Task: estimate the r2SCAN result for an O atom (neighbours Zn at 2.05 Å (which has 5 O), In at 2.10 Å (5 O), Zn at 2.14 Å (6 O), In at 2.45 Å (5 O); 2.91 Å from the defect) at an O vacancy (charge +1; the missing O was bonded to 3 In; nearest metals In at 1.8 Å, In at 2.3 Å, In at 2.4 Å, Ga at 2.9 Å and Ga at 3.5 Å) in a-InGaZnO4 cooled at a rate of 3 × 10¹² K/s (remark: a learned potential made the glass; it may ionize in a larger cell; this form is never the stable one in HSE06).
Answer: local s spin magnetization inside the PAW sphere 0.010 electrons and p spin population ρp inside the atom's PAW sphere 0.072 electrons

Q: What does r2SCAN give for a Zn atom (neighbours O at 1.94, 2.01, 2.02 and 2.15 Å; nearest metal In at 3.02 Å; 2.1 Å from the defect) at an O vacancy (charge +1; the missing O was bonded to 1 In, 2 Ga and 1 Zn; nearest metals In at 1.8 Å, Ga at 2.1 Å, Zn at 2.1 Å, Ga at 2.2 Å and In at 3.8 Å) in non-crystalline In–Ga–Zn oxide with [In]:[Ga]:[Zn] = 3:1:2 (remark: a learned potential made the glass; it may ionize in a larger cell; this form is never the stable one in HSE06)?
A: The local s spin magnetization inside the PAW sphere is 0.003 electrons, the p spin population ρp inside the atom's PAW sphere is 0.002 electrons and the d-projected spin population within the atomic PAW sphere is 0.003 electrons.

Task: estimate the LAK on r2SCAN geometries result for an O atom (neighbours Ga at 1.86 Å (which has 4 O), Zn at 1.89 Å (3 O), Ga at 1.99 Å (5 O); 2.43 Å from the defect) at interstitial H (charge 0; as H on metal; nearest metals Zn at 1.7 Å, Zn at 1.9 Å, Zn at 2.7 Å, In at 2.8 Å and Zn at 2.8 Å) in non-crystalline In–Ga–Zn oxide with [In]:[Ga]:[Zn] = 1:3:2 (remark: a learned potential made the glass; this form is never the stable one in HSE06).
Answer: local s spin magnetization inside the PAW sphere 0.003 electrons and p spin population ρp inside the atom's PAW sphere 0.090 electrons

Q: What does HSE06 on r2SCAN geometries give for a Zn atom (neighbours O at 1.89, 1.93, 2.03, 2.13 and 2.34 Å; nearest metal Ga at 2.86 Å; 4.34 Å from the defect) at interstitial H (charge 0; as H on metal; nearest metals Ga at 1.9 Å, Zn at 2.6 Å, Ga at 2.7 Å, Ga at 2.8 Å and In at 2.9 Å) in non-crystalline In–Ga–Zn oxide with [In]:[Ga]:[Zn] = 2:1:1 (remark: a learned potential made the glass; this form is never the stable one in HSE06)?
A: The local s spin magnetization inside the PAW sphere is -0.001 electrons, the p spin population ρp inside the atom's PAW sphere is 0.000 electrons and the d-projected spin population within the atomic PAW sphere is 0.003 electrons.